Relaxed structures from a DFT study of Nb on Ag's site at the 1/2⟨110⟩ edge dislocation in Ag (Fm-3m)

They can include metastable forms and reference structures, such as a clean host or a free molecule. Learned potentials proposed many of the starting structures, and made any amorphous part.

The defect in the dipole's cell (Ag743Nb), relaxed in PBEsol with the first 504 atoms held:
744
Lattice="44.7243 0 0 0.0742 28.0606 2.4825 0 0 9.93" pbc="T T T"
Ag 2.851 1.278 0.74
Ag 17.828 1.309 0.727
Ag 5.831 1.37 0.713
Ag 8.823 1.406 0.7
Ag 11.834 1.407 0.698
Ag 14.84 1.382 0.706
Ag 21.371 8.113 0.733
Ag 35.686 0.871 0.828
Ag 38.652 0.923 0.821
Ag 41.619 1.02 0.801
Ag 44.594 1.149 0.772
Ag 20.813 1.187 0.76
Ag 2.205 8.219 0.763
Ag 18.615 8.267 0.823
Ag 4.942 8.344 0.886
Ag 15.89 8.344 0.969
Ag 7.666 8.354 1.034
Ag 10.408 8.318 1.119
Ag 13.159 8.323 1.093
Ag 7.291 3.689 1.427
Ag 10.323 3.689 1.405
Ag 13.361 3.683 1.412
Ag 16.388 3.652 1.448
Ag 22.384 3.413 1.539
Ag 1.283 3.509 1.516
Ag 19.396 3.549 1.497
Ag 4.277 3.631 1.471
Ag 34.165 10.188 1.512
Ag 36.99 10.206 1.524
Ag 39.812 10.262 1.542
Ag 28.304 3.215 1.581
Ag 31.247 3.175 1.585
Ag 34.188 3.17 1.587
Ag 37.128 3.201 1.586
Ag 25.353 3.294 1.567
Ag 40.073 3.27 1.574
Ag 43.03 3.377 1.551
Ag 42.62 10.367 1.566
Ag 0.684 10.513 1.605
Ag 20.121 10.562 1.635
Ag 39.712 17.345 1.584
Ag 3.462 10.659 1.667
Ag 6.243 10.733 1.748
Ag 17.342 10.686 1.708
Ag 42.49 17.479 1.653
Ag 0.55 17.631 1.697
Ag 3.353 17.748 1.724
Ag 6.171 17.817 1.743
Ag 14.646 17.824 1.748
Ag 9.02 10.729 1.817
Ag 11.79 10.718 1.832
Ag 14.562 10.723 1.789
Ag 8.997 17.844 1.758
Ag 11.822 17.844 1.761
Ag 8.808 5.973 2.09
Ag 11.844 5.965 2.076
Ag 14.892 5.957 2.115
Ag 17.975 5.896 2.209
Ag 5.738 5.956 2.161
Ag 41.464 5.625 2.344
Ag 23.972 5.651 2.331
Ag 44.409 5.737 2.311
Ag 21.005 5.773 2.288
Ag 2.676 5.865 2.253
Ag 29.819 5.511 2.363
Ag 32.726 5.492 2.366
Ag 35.631 5.503 2.367
Ag 38.542 5.545 2.361
Ag 26.904 5.562 2.354
Ag 38.371 12.588 2.378
Ag 41.173 12.672 2.41
Ag 43.964 12.809 2.443
Ag 7.437 27.154 2.445
Ag 10.408 27.176 2.444
Ag 13.383 27.163 2.445
Ag 2.026 12.96 2.481
Ag 4.818 13.067 2.527
Ag 40.976 19.775 2.482
Ag 40.269 26.726 2.541
Ag 43.249 26.849 2.509
Ag 1.503 26.981 2.479
Ag 4.472 27.089 2.455
Ag 16.354 27.112 2.452
Ag 7.614 13.105 2.576
Ag 10.404 13.104 2.605
Ag 13.193 13.098 2.594
Ag 15.985 13.076 2.55
Ag 43.745 19.926 2.555
Ag 1.839 20.052 2.575
Ag 4.688 20.14 2.578
Ag 7.549 20.188 2.581
Ag 10.413 20.203 2.584
Ag 13.275 20.193 2.583
Ag 37.287 26.649 2.564
Ag 1.36 1.215 3.238
Ag 4.34 1.331 3.207
Ag 19.32 1.252 3.226
Ag 7.325 1.394 3.187
Ag 10.328 1.41 3.181
Ag 13.339 1.399 3.183
Ag 16.335 1.353 3.197
Ag 31.307 7.837 3.17
Ag 34.17 7.833 3.171
Ag 25.595 7.933 3.179
Ag 28.447 7.867 3.174
Ag 37.033 7.854 3.174
Ag 39.893 7.911 3.177
Ag 22.768 8.042 3.195
Ag 42.737 8.008 3.181
Ag 0.821 8.142 3.21
Ag 39.749 14.986 3.238
Ag 34.2 0.86 3.31
Ag 37.169 0.891 3.308
Ag 40.134 0.966 3.295
Ag 43.105 1.082 3.269
Ag 19.987 8.192 3.252
Ag 3.578 8.291 3.299
Ag 42.539 15.107 3.282
Ag 0.601 15.26 3.319
Ag 17.251 8.322 3.375
Ag 6.304 8.363 3.445
Ag 3.395 15.386 3.351
Ag 6.198 15.457 3.383
Ag 9.004 15.478 3.409
Ag 11.808 15.476 3.415
Ag 14.612 15.46 3.395
Ag 0.195 22.325 3.434
Ag 3.134 22.431 3.405
Ag 6.052 22.502 3.391
Ag 8.961 22.537 3.387
Ag 11.866 22.54 3.388
Ag 14.774 22.515 3.392
Ag 14.527 8.338 3.522
Ag 41.941 22.197 3.485
Ag 9.034 8.334 3.572
Ag 11.785 8.315 3.603
Ag 38.895 22.092 3.571
Ag 5.781 3.67 3.93
Ag 8.806 3.692 3.894
Ag 11.843 3.686 3.887
Ag 14.876 3.675 3.91
Ag 23.871 3.349 4.037
Ag 41.549 3.32 4.047
Ag 44.516 3.442 4.017
Ag 20.892 3.481 4.002
Ag 2.778 3.575 3.977
Ag 17.894 3.609 3.955
Ag 35.578 10.193 3.999
Ag 38.402 10.228 4.015
Ag 41.218 10.309 4.035
Ag 26.83 3.249 4.058
Ag 29.776 3.19 4.066
Ag 32.718 3.168 4.068
Ag 35.658 3.181 4.069
Ag 38.599 3.23 4.064
Ag 44.016 10.436 4.065
Ag 2.073 10.59 4.115
Ag 41.101 17.405 4.104
Ag 18.733 10.634 4.151
Ag 4.852 10.708 4.189
Ag 15.952 10.715 4.233
Ag 43.88 17.557 4.16
Ag 1.949 17.695 4.195
Ag 4.76 17.789 4.216
Ag 7.584 17.835 4.234
Ag 10.41 17.846 4.244
Ag 13.234 17.837 4.239
Ag 43.327 24.556 4.23
Ag 1.575 24.684 4.197
Ag 4.529 24.784 4.176
Ag 7.472 24.844 4.168
Ag 16.298 24.805 4.175
Ag 10.412 24.866 4.168
Ag 13.353 24.854 4.169
Ag 7.633 10.738 4.27
Ag 10.406 10.721 4.314
Ag 13.175 10.72 4.3
Ag 40.337 24.427 4.273
Ag 16.433 5.937 4.64
Ag 7.278 5.972 4.6
Ag 10.327 5.968 4.559
Ag 13.363 5.963 4.571
Ag 19.499 5.839 4.736
Ag 4.199 5.92 4.693
Ag 28.363 5.532 4.842
Ag 31.273 5.498 4.847
Ag 34.178 5.494 4.849
Ag 37.086 5.52 4.848
Ag 25.441 5.602 4.827
Ag 40.001 5.581 4.837
Ag 22.495 5.708 4.795
Ag 42.932 5.678 4.812
Ag 1.173 5.801 4.769
Ag 36.968 12.568 4.845
Ag 39.773 12.623 4.877
Ag 42.57 12.736 4.909
Ag 0.633 12.886 4.944
Ag 39.609 19.711 4.902
Ag 2.988 27.04 4.948
Ag 5.954 27.127 4.931
Ag 14.869 27.143 4.93
Ag 17.839 27.069 4.942
Ag 8.922 27.17 4.926
Ag 11.896 27.174 4.927
Ag 3.421 13.022 4.986
Ag 17.383 13.045 5.007
Ag 6.216 13.094 5.035
Ag 42.354 19.851 5.01
Ag 38.779 26.68 5.037
Ag 41.759 26.784 5.008
Ag 44.739 26.916 4.976
Ag 9.01 13.107 5.078
Ag 11.798 13.101 5.087
Ag 14.588 13.092 5.058
Ag 0.425 19.994 5.052
Ag 3.261 20.101 5.06
Ag 6.118 20.168 5.062
Ag 8.981 20.199 5.065
Ag 11.844 20.201 5.067
Ag 14.705 20.178 5.064
Ag 44.594 1.149 5.736
Ag 20.813 1.187 5.725
Ag 2.851 1.278 5.705
Ag 17.828 1.309 5.692
Ag 5.831 1.37 5.678
Ag 8.823 1.406 5.665
Ag 11.834 1.407 5.663
Ag 14.84 1.382 5.671
Ag 29.877 7.848 5.654
Ag 32.739 7.832 5.652
Ag 35.602 7.84 5.655
Ag 27.019 7.895 5.659
Ag 38.464 7.878 5.658
Ag 24.177 7.982 5.667
Ag 41.318 7.954 5.66
Ag 21.371 8.113 5.698
Ag 44.147 8.07 5.673
Ag 2.206 8.219 5.728
Ag 38.352 14.95 5.695
Ag 41.145 15.039 5.744
Ag 35.686 0.87 5.793
Ag 38.651 0.923 5.786
Ag 41.619 1.02 5.766
Ag 18.615 8.267 5.788
Ag 43.932 15.184 5.784
Ag 1.997 15.329 5.818
Ag 4.796 15.429 5.849
Ag 4.942 8.344 5.851
Ag 15.89 8.344 5.934
Ag 16.013 15.44 5.86
Ag 7.601 15.472 5.88
Ag 10.407 15.479 5.898
Ag 13.21 15.471 5.89
Ag 43.437 22.262 5.939
Ag 1.668 22.382 5.9
Ag 4.594 22.471 5.879
Ag 7.507 22.523 5.871
Ag 10.414 22.542 5.87
Ag 13.32 22.531 5.872
Ag 7.666 8.354 5.999
Ag 40.428 22.137 6.005
Ag 10.408 8.318 6.084
Ag 13.159 8.323 6.058
Ag 4.277 3.631 6.436
Ag 7.291 3.689 6.392
Ag 10.324 3.689 6.37
Ag 13.361 3.683 6.378
Ag 16.388 3.652 6.413
Ag 28.304 3.215 6.546
Ag 25.353 3.294 6.532
Ag 40.073 3.27 6.54
Ag 22.384 3.413 6.504
Ag 43.03 3.377 6.516
Ag 1.283 3.509 6.481
Ag 19.396 3.549 6.462
Ag 34.165 10.188 6.477
Ag 36.99 10.206 6.489
Ag 39.812 10.262 6.507
Ag 42.62 10.367 6.531
Ag 39.712 17.345 6.549
Ag 31.247 3.175 6.55
Ag 34.188 3.17 6.552
Ag 37.128 3.201 6.55
Ag 0.684 10.512 6.57
Ag 20.121 10.562 6.6
Ag 3.462 10.659 6.632
Ag 42.49 17.479 6.618
Ag 8.942 24.859 6.65
Ag 6.243 10.733 6.713
Ag 17.343 10.687 6.673
Ag 0.55 17.631 6.662
Ag 3.353 17.748 6.689
Ag 6.171 17.817 6.708
Ag 8.997 17.844 6.723
Ag 11.822 17.844 6.725
Ag 14.646 17.824 6.713
Ag 41.834 24.489 6.733
Ag 0.092 24.622 6.695
Ag 3.054 24.738 6.667
Ag 6.001 24.819 6.653
Ag 14.825 24.834 6.654
Ag 11.883 24.864 6.651
Ag 9.02 10.73 6.781
Ag 11.79 10.718 6.797
Ag 14.563 10.723 6.754
Ag 38.835 24.379 6.779
Ag 11.843 5.965 7.041
Ag 5.738 5.956 7.126
Ag 8.807 5.973 7.055
Ag 14.893 5.957 7.08
Ag 2.676 5.865 7.218
Ag 17.974 5.896 7.174
Ag 29.819 5.511 7.328
Ag 32.726 5.492 7.331
Ag 35.631 5.503 7.332
Ag 38.542 5.546 7.326
Ag 26.904 5.562 7.319
Ag 41.464 5.625 7.309
Ag 23.972 5.651 7.296
Ag 44.409 5.737 7.276
Ag 21.005 5.773 7.252
Ag 38.371 12.589 7.343
Ag 41.173 12.673 7.375
Ag 43.964 12.809 7.408
Ag 2.026 12.96 7.446
Ag 40.976 19.775 7.447
Ag 1.503 26.981 7.444
Ag 4.472 27.089 7.42
Ag 16.354 27.112 7.416
Ag 7.437 27.154 7.41
Ag 10.408 27.176 7.409
Ag 13.383 27.163 7.411
Ag 4.818 13.067 7.492
Ag 7.614 13.105 7.541
Ag 15.985 13.076 7.515
Ag 43.745 19.926 7.52
Ag 1.839 20.052 7.54
Ag 4.688 20.14 7.543
Ag 7.549 20.188 7.546
Ag 10.413 20.203 7.549
Ag 13.275 20.193 7.548
Ag 37.287 26.649 7.529
Ag 40.269 26.726 7.506
Ag 43.249 26.849 7.474
Ag 10.404 13.104 7.57
Ag 13.192 13.098 7.559
Ag 10.327 1.41 8.146
Ag 13.339 1.398 8.148
Ag 31.307 7.837 8.135
Ag 34.17 7.833 8.136
Ag 25.595 7.933 8.144
Ag 28.447 7.867 8.139
Ag 37.033 7.854 8.139
Ag 39.893 7.911 8.141
Ag 42.737 8.008 8.146
Ag 43.105 1.082 8.234
Ag 1.36 1.215 8.203
Ag 4.34 1.331 8.172
Ag 19.32 1.252 8.191
Ag 7.325 1.394 8.152
Ag 16.335 1.353 8.162
Ag 22.768 8.043 8.16
Ag 0.821 8.142 8.175
Ag 19.987 8.192 8.217
Ag 39.749 14.986 8.203
Ag 42.539 15.107 8.247
Ag 34.2 0.86 8.275
Ag 37.169 0.891 8.273
Ag 40.134 0.966 8.26
Ag 3.578 8.291 8.264
Ag 17.251 8.322 8.34
Ag 0.601 15.26 8.284
Ag 3.395 15.386 8.316
Ag 6.198 15.457 8.348
Ag 6.304 8.363 8.41
Ag 9.004 15.478 8.374
Ag 11.808 15.476 8.38
Ag 14.612 15.46 8.36
Ag 41.941 22.198 8.45
Ag 0.196 22.325 8.399
Ag 3.134 22.43 8.37
Ag 6.052 22.502 8.356
Ag 8.961 22.537 8.352
Ag 11.866 22.54 8.353
Ag 14.774 22.515 8.357
Ag 9.034 8.333 8.537
Ag 14.527 8.338 8.487
Ag 38.895 22.092 8.536
Ag 11.785 8.315 8.568
Ag 2.778 3.575 8.942
Ag 17.894 3.609 8.92
Ag 5.782 3.67 8.895
Ag 8.805 3.692 8.86
Ag 11.843 3.686 8.852
Ag 14.877 3.675 8.874
Ag 26.83 3.249 9.023
Ag 29.776 3.19 9.031
Ag 32.718 3.168 9.033
Ag 35.658 3.181 9.034
Ag 38.599 3.23 9.029
Ag 23.871 3.349 9.002
Ag 41.55 3.319 9.012
Ag 44.516 3.442 8.982
Ag 20.893 3.481 8.967
Ag 35.578 10.193 8.964
Ag 38.402 10.228 8.98
Ag 41.218 10.309 9
Ag 44.016 10.436 9.03
Ag 2.073 10.59 9.08
Ag 18.732 10.634 9.116
Ag 41.101 17.405 9.068
Ag 43.88 17.557 9.124
Ag 4.529 24.783 9.141
Ag 7.472 24.844 9.133
Ag 16.298 24.805 9.14
Ag 10.413 24.866 9.133
Ag 13.353 24.854 9.134
Ag 4.852 10.708 9.154
Ag 7.633 10.737 9.235
Ag 15.952 10.715 9.198
Ag 1.949 17.695 9.159
Ag 4.761 17.789 9.18
Ag 7.584 17.835 9.198
Ag 10.41 17.847 9.208
Ag 13.234 17.837 9.203
Ag 40.337 24.427 9.238
Ag 43.327 24.556 9.195
Ag 1.575 24.684 9.162
Ag 10.405 10.721 9.279
Ag 13.175 10.721 9.265
Ag 10.328 5.968 9.524
Ag 13.363 5.963 9.535
Ag 16.434 5.937 9.606
Ag 7.278 5.973 9.566
Ag 1.173 5.801 9.734
Ag 19.5 5.839 9.701
Ag 4.199 5.92 9.658
Ag 28.363 5.532 9.807
Ag 31.273 5.498 9.812
Ag 34.178 5.494 9.814
Ag 37.086 5.52 9.813
Ag 25.441 5.602 9.792
Ag 40.001 5.581 9.802
Ag 22.495 5.708 9.76
Ag 42.932 5.678 9.777
Ag 36.968 12.568 9.81
Ag 39.773 12.623 9.842
Ag 42.57 12.736 9.874
Ag 0.633 12.886 9.909
Ag 39.609 19.711 9.866
Ag 44.739 26.916 9.94
Ag 2.988 27.04 9.912
Ag 5.954 27.127 9.895
Ag 14.869 27.143 9.894
Ag 17.839 27.069 9.906
Ag 8.921 27.17 9.89
Ag 11.896 27.174 9.892
Ag 3.421 13.022 9.951
Ag 17.383 13.045 9.972
Ag 6.216 13.094 10
Ag 9.01 13.106 10.043
Ag 14.588 13.092 10.023
Ag 42.354 19.851 9.974
Ag 0.425 19.994 10.016
Ag 3.261 20.101 10.024
Ag 6.118 20.168 10.026
Ag 8.981 20.199 10.029
Ag 11.844 20.201 10.031
Ag 14.705 20.178 10.028
Ag 38.779 26.68 10.001
Ag 41.759 26.784 9.972
Ag 11.798 13.101 10.052
Ag 29.877 7.848 10.619
Ag 32.739 7.832 10.617
Ag 35.602 7.84 10.62
Ag 27.019 7.895 10.624
Ag 38.464 7.878 10.623
Ag 24.177 7.982 10.632
Ag 41.318 7.954 10.625
Ag 44.147 8.07 10.638
Ag 38.352 14.95 10.66
Ag 41.145 15.039 10.708
Ag 43.932 15.184 10.748
Ag 1.997 15.329 10.782
Ag 4.796 15.429 10.813
Ag 16.014 15.439 10.824
Ag 7.601 15.472 10.844
Ag 4.595 22.471 10.843
Ag 7.507 22.523 10.835
Ag 10.414 22.542 10.834
Ag 13.32 22.531 10.836
Ag 10.406 15.479 10.862
Ag 13.21 15.471 10.854
Ag 43.437 22.262 10.903
Ag 1.668 22.382 10.864
Ag 40.428 22.137 10.969
Ag 3.054 24.739 11.631
Ag 6.002 24.819 11.617
Ag 14.825 24.834 11.618
Ag 8.943 24.859 11.614
Ag 11.883 24.864 11.615
Ag 38.835 24.379 11.743
Ag 41.834 24.489 11.697
Ag 0.092 24.622 11.659
Ag 26.767 0.945 0.816
Ag 29.739 0.881 0.826
Ag 32.713 0.857 0.827
Ag 23.794 1.053 0.792
Ag 28.516 10.222 1.529
Ag 31.339 10.192 1.515
Ag 25.702 10.29 1.552
Ag 22.904 10.407 1.587
Ag 25.841 17.392 1.587
Ag 23.057 17.512 1.652
Ag 20.271 17.664 1.698
Ag 17.465 17.768 1.726
Ag 30.064 19.682 2.214
Ag 32.809 19.713 2.154
Ag 35.54 19.694 2.206
Ag 32.762 12.553 2.339
Ag 35.566 12.557 2.349
Ag 38.257 19.675 2.345
Ag 27.154 12.612 2.387
Ag 29.957 12.568 2.354
Ag 24.357 12.711 2.421
Nb 27.329 19.728 2.37
Ag 21.567 12.852 2.459
Ag 18.779 12.995 2.5
Ag 24.568 19.806 2.485
Ag 25.286 26.757 2.535
Ag 22.302 26.885 2.502
Ag 19.325 27.015 2.471
Ag 21.784 19.958 2.551
Ag 18.974 20.079 2.574
Ag 16.129 20.155 2.579
Ag 31.273 26.626 2.573
Ag 34.285 26.622 2.571
Ag 28.276 26.67 2.56
Ag 28.582 14.95 3.194
Ag 31.375 14.93 3.154
Ag 34.164 14.925 3.155
Ag 36.955 14.931 3.186
Ag 25.789 15.019 3.244
Ag 28.254 0.91 3.301
Ag 31.226 0.864 3.309
Ag 25.283 0.995 3.287
Ag 22.299 1.123 3.263
Ag 22.999 15.146 3.287
Ag 20.211 15.297 3.326
Ag 17.415 15.406 3.359
Ag 20.63 22.357 3.427
Ag 17.693 22.455 3.404
Ag 23.604 22.234 3.481
Ag 29.664 22.048 3.618
Ag 26.629 22.141 3.575
Ag 32.763 22.065 3.676
Ag 35.815 22.062 3.658
Ag 32.776 17.312 3.922
Ag 27.108 10.25 4.023
Ag 29.927 10.204 4.003
Ag 32.753 10.186 3.993
Ag 24.301 10.344 4.05
Ag 27.225 17.344 4.022
Ag 30.006 17.305 3.955
Ag 35.548 17.298 3.951
Ag 38.324 17.308 4.025
Ag 21.51 10.481 4.09
Ag 24.444 17.442 4.108
Ag 21.665 17.594 4.162
Ag 18.868 17.722 4.195
Ag 16.056 17.801 4.22
Ag 22.224 24.591 4.223
Ag 19.252 24.715 4.192
Ag 31.235 24.328 4.335
Ag 34.293 24.341 4.344
Ag 28.225 24.378 4.316
Ag 37.327 24.351 4.318
Ag 25.2 24.48 4.277
Ag 31.41 19.712 4.649
Ag 34.156 19.71 4.65
Ag 36.889 19.674 4.75
Ag 31.36 12.557 4.826
Ag 34.163 12.554 4.824
Ag 28.683 19.677 4.789
Ag 28.555 12.585 4.852
Ag 25.755 12.654 4.886
Ag 22.961 12.775 4.922
Ag 25.958 19.756 4.903
Ag 20.175 12.931 4.961
Ag 23.196 19.888 5
Ag 29.775 26.641 5.049
Ag 26.781 26.706 5.031
Ag 23.787 26.83 5.005
Ag 20.813 26.951 4.968
Ag 20.401 20.025 5.053
Ag 17.563 20.122 5.059
Ag 32.776 26.618 5.052
Ag 35.789 26.63 5.051
Ag 32.768 14.932 5.631
Ag 35.558 14.927 5.649
Ag 29.979 14.935 5.653
Ag 27.185 14.97 5.703
Ag 24.394 15.075 5.748
Ag 26.768 0.946 5.782
Ag 29.738 0.883 5.791
Ag 32.713 0.859 5.792
Ag 23.793 1.056 5.758
Ag 21.608 15.226 5.789
Ag 18.814 15.359 5.825
Ag 22.107 22.297 5.933
Ag 19.156 22.411 5.897
Ag 16.23 22.488 5.878
Ag 25.112 22.175 6.007
Ag 28.187 22.087 6.097
Ag 31.239 22.066 6.146
Ag 37.351 22.067 6.103
Ag 34.283 22.064 6.155
Ag 31.39 17.312 6.415
Ag 34.16 17.309 6.411
Ag 28.517 10.22 6.493
Ag 31.34 10.191 6.479
Ag 25.702 10.288 6.517
Ag 28.615 17.309 6.473
Ag 36.933 17.297 6.467
Ag 25.836 17.379 6.549
Ag 22.903 10.406 6.551
Ag 23.057 17.517 6.62
Ag 20.269 17.664 6.662
Ag 17.464 17.768 6.692
Ag 23.712 24.523 6.73
Ag 20.732 24.657 6.69
Ag 17.772 24.765 6.664
Ag 32.77 24.343 6.828
Ag 35.81 24.341 6.817
Ag 26.715 24.406 6.773
Ag 29.736 24.353 6.813
Ag 32.778 19.719 7.117
Ag 30.046 19.692 7.199
Ag 35.526 19.693 7.168
Ag 29.957 12.567 7.319
Ag 32.76 12.557 7.303
Ag 35.566 12.557 7.314
Ag 27.311 19.696 7.326
Ag 38.249 19.676 7.309
Ag 27.154 12.605 7.353
Ag 24.357 12.707 7.386
Ag 21.568 12.855 7.423
Ag 24.569 19.806 7.442
Ag 19.324 27.016 7.437
Ag 18.78 12.995 7.465
Ag 21.807 19.961 7.519
Ag 18.984 20.079 7.538
Ag 16.136 20.155 7.544
Ag 31.273 26.63 7.536
Ag 34.285 26.623 7.535
Ag 28.274 26.676 7.518
Ag 25.287 26.76 7.499
Ag 22.304 26.884 7.469
Ag 31.374 14.932 8.122
Ag 34.163 14.927 8.116
Ag 22.303 1.118 8.226
Ag 28.582 14.948 8.157
Ag 36.955 14.932 8.153
Ag 25.789 15.015 8.206
Ag 28.252 0.908 8.269
Ag 31.224 0.863 8.275
Ag 25.282 0.994 8.253
Ag 22.999 15.144 8.254
Ag 20.212 15.298 8.288
Ag 17.415 15.406 8.325
Ag 23.607 22.229 8.448
Ag 20.63 22.358 8.396
Ag 17.691 22.454 8.367
Ag 26.638 22.118 8.522
Ag 29.721 22.073 8.612
Ag 32.768 22.068 8.643
Ag 35.812 22.061 8.619
Ag 30.004 17.307 8.921
Ag 32.778 17.311 8.887
Ag 35.546 17.3 8.915
Ag 27.107 10.246 8.989
Ag 29.926 10.202 8.967
Ag 32.754 10.185 8.956
Ag 24.301 10.342 9.015
Ag 27.225 17.329 8.993
Ag 38.323 17.309 8.99
Ag 21.509 10.481 9.053
Ag 24.444 17.435 9.069
Ag 21.664 17.594 9.125
Ag 18.868 17.722 9.161
Ag 16.056 17.801 9.185
Ag 25.212 24.459 9.233
Ag 22.223 24.588 9.19
Ag 19.25 24.715 9.158
Ag 31.253 24.348 9.308
Ag 34.292 24.342 9.311
Ag 28.224 24.384 9.263
Ag 37.327 24.35 9.282
Ag 31.411 19.708 9.631
Ag 34.155 19.711 9.606
Ag 28.667 19.689 9.744
Ag 36.888 19.675 9.715
Ag 28.555 12.583 9.815
Ag 31.362 12.55 9.79
Ag 34.163 12.555 9.788
Ag 25.754 12.654 9.85
Ag 22.959 12.77 9.886
Ag 20.175 12.931 9.925
Ag 25.942 19.735 9.87
Ag 20.814 26.951 9.933
Ag 23.194 19.884 9.98
Ag 20.399 20.025 10.01
Ag 17.563 20.122 10.025
Ag 29.77 26.645 10.013
Ag 32.781 26.624 10.021
Ag 35.789 26.63 10.016
Ag 26.779 26.705 9.996
Ag 23.795 26.82 9.966
Ag 29.981 14.927 10.616
Ag 32.769 14.926 10.596
Ag 35.557 14.927 10.614
Ag 27.185 14.972 10.666
Ag 24.393 15.07 10.713
Ag 21.607 15.222 10.755
Ag 18.816 15.36 10.79
Ag 16.229 22.489 10.843
Ag 22.115 22.296 10.9
Ag 19.153 22.41 10.861
Ag 28.158 22.1 11.032
Ag 25.143 22.161 10.979
Ag 31.248 22.069 11.117
Ag 34.288 22.064 11.123
Ag 37.349 22.067 11.067
Ag 28.615 17.317 11.436
Ag 31.393 17.303 11.375
Ag 34.161 17.306 11.378
Ag 36.932 17.296 11.431
Ag 17.772 24.765 11.63
Ag 26.717 24.415 11.741
Ag 23.717 24.522 11.689
Ag 20.734 24.656 11.652
Ag 32.771 24.343 11.797
Ag 35.813 24.342 11.782
Ag 29.732 24.354 11.771
